Calculations on a Ga atom (bonded to 4 O; to 5 O without the defect; 2.55 Å from the defect) at an O vacancy (charge +2; the missing O was bonded to 2 Ga and 1 Zn; nearest metals Zn at 1.7 Å, Ga at 2.2 Å, Ga at 2.6 Å, Ga at 3.1 Å and Zn at 3.1 Å) in gallium zinc oxide (amorphous, 2 Ga per 1 Zn) with r2SCAN (remark: not checked against measurements; a learned potential made the glass; includes a lasting rearrangement of the glass; without the cell's charged background, about 0.2 eV higher per unit of positive charge; with the core hole its sign may differ) yield an initial-state ΔBE(Ga 1s) vs. the Ga mean in the defect-free film of 0.10 eV and a Ga 1s binding energy shift without final-state effects, relative to the same atom in the absence of the defect of 0.12 eV.
Calculations on scission of surface-bound Mo(CO)₆ into surface-bound Mo(CO)₅ and CO on Mo(321) with rev-vdW-DF2 yield a Mo-C separation at the saddle point for the dissociating bond of 2.39 Å, a ν‡ (magnitude of the imaginary frequency, fixed slab) of 112 cm-1, a q_Bader(ads) at the TS of -3.88 e and a ZPE correction to the forward barrier of -0.01 eV.
Calculations on the removal of one surface atom as Cu(g) on Br-covered Cu(111) at a coverage of 18.2 Br atoms/nm², starting from the clean surface (surface area of 0.66 nm² per cell) with rev-vdW-DF2//r2SCAN+rVV10 (remark: not checked against measurements; a lower structure may exist; a rebuilt layer, which a real surface needn't reach; an upper bound; r2SCAN+rVV10's magnetism here may be an artefact) yield a lowest-energy removal cost among the sites examined, any ligands taken off the surface of 3.49 eV.
With PBEsol on HSE06 geometries, we obtain for N on O's site next to Si on Al's site in α-Al2O3 (R-3c) (charge +1, spin 1/2, about C1 symmetry, nucleus: O with 1 Si at 1.86 Å and 3 Al at 1.89 to 2.01 Å, 2.56 Å from the atom with the most spin) a ¹⁷O Fermi contact term of -5.43 MHz, an anisotropic ¹⁷O hyperfine coupling constant b (A∥ = a + 2b) of -7.37 MHz, a ¹⁷O quadrupole coupling constant of 2.45 MHz and an integrated spin magnetization in the atom's Voronoi volume of 0.043 electrons.